DFT results

1. 3C-silicon carbide, substitutional N on the C site (N_C), 1E20 defects/cc, defect charge +1, free-carrier scattering off: r²SCAN + T-matrix and Boltzmann transport (remark: this method missed its lab check on dopants that give free carriers; the defect's scattering is probably a little low; the change in the bonds probably reaches beyond the atoms calculated) mean phonon-defect scattering rate (2 THz) 0.0016 ns⁻¹, mean phonon-defect scattering rate (3 THz) 0.0092 ns⁻¹, mean phonon-defect scattering rate (4 THz) 0.034 ns⁻¹, mean phonon-defect scattering rate (6 THz) 0.28 ns⁻¹, mean phonon-defect scattering rate (8 THz) 1.6 ns⁻¹, mean phonon-defect scattering rate (12 THz) 11 ns⁻¹
2. α-alumina, interstitial Mg (Mg_i), 1E20 defects/cc, defect charge +2, free-carrier scattering off: PBEsol (partly with r²SCAN force constants) + T-matrix and Boltzmann transport (remark: the same calculation in r2SCAN missed its lab check on dopants that give free carriers; the defect's scattering is probably a little low) mean phonon-defect scattering rate (2 THz) 0.81 ns⁻¹, mean phonon-defect scattering rate (3 THz) 4.1 ns⁻¹, mean phonon-defect scattering rate (4 THz) 14 ns⁻¹, mean phonon-defect scattering rate (6 THz) 140 ns⁻¹, mean phonon-defect scattering rate (8 THz) 180 ns⁻¹, mean phonon-defect scattering rate (12 THz) 190 ns⁻¹
3. zincblende GeSi, interstitial N (N_i), modeled as ordered, q = -1 defects at 1E20/cm³, no phonon scattering by electrons or holes: HSE06 (partly with r²SCAN force constants) + T-matrix and Boltzmann transport (remark: the same calculation in r2SCAN missed its lab check on dopants that give free carriers; from a small supercell, whose images affect the defect strongly; the real, disordered material conducts heat much less well) mean phonon-defect scattering rate (0.5 THz) 0.025 ns⁻¹, mean phonon-defect scattering rate (1 THz) 0.49 ns⁻¹, mean phonon-defect scattering rate (1.5 THz) 3.9 ns⁻¹, mean phonon-defect scattering rate (2 THz) 34 ns⁻¹, mean phonon-defect scattering rate (3 THz) 76 ns⁻¹, mean phonon-defect scattering rate (4 THz) 57 ns⁻¹
4. c-boron nitride, substitutional Ge on the B site (Ge_B), 1E20 defects/cc, defect charge +1, free-carrier scattering off: PBEsol (partly with r²SCAN force constants) + T-matrix and Boltzmann transport (remark: the same calculation in r2SCAN missed its lab check on dopants that give free carriers; the defect's scattering is probably a little low; from a small supercell, whose images affect the defect strongly) mean phonon-defect scattering rate (3 THz) 0.83 ns⁻¹, mean phonon-defect scattering rate (4 THz) 3.6 ns⁻¹, mean phonon-defect scattering rate (6 THz) 71 ns⁻¹, mean phonon-defect scattering rate (8 THz) 550 ns⁻¹, mean phonon-defect scattering rate (12 THz) 83 ns⁻¹, mean phonon-defect scattering rate (16 THz) 87 ns⁻¹